DFT results

Within DFT-r2SCAN, ScCu2 [I4/mmm] is found to have an a-axis resistivity at 300 K of 12 micro-ohm cm and a c-axis resistivity at 300 K of 15 micro-ohm cm.